3R-molybdenum(IV) sulfide [No. 160], Ga-for-Mo substitution by HSE06 => nearest-neighbor Ga-S distance (charge state 0) 2.43 Å, Δr(Ga) from the lattice site, q = 0 0.01 Å, nearest-neighbor Ga-S distance (charge state -1) 2.42 Å, Δr(Ga) from the lattice site, q = -1 0.01 Å, nearest-neighbor Ga-S distance (charge state -2) 2.39 Å, Δr(Ga) from the lattice site, q = -2 0.02 Å
tungstenite (tungsten disulphide) [No. 194], Ga-for-W substitution by r2SCAN+rVV10 (remark: this charge state isn't settled) => nearest-neighbor Ga-S distance (charge state -1) 2.42 Å, Δr(Ga) from the lattice site, q = -1 0.03 Å